First-principles data

CaSn$_2$ZnO$_4$ in Imm2
functional: r2SCAN+D3(BJ)
ΔH$_f$: -1.8 eV atom⁻¹